Simulation summary

## rhombohedral AlAg (space group R-3m)
r²SCAN results
calculated energy band gap: 0.00 eV

## tetragonal InSc2YN4 (space group I-4m2)
GW (G0W0 from PBE) results
calculated energy band gap: 1.57 eV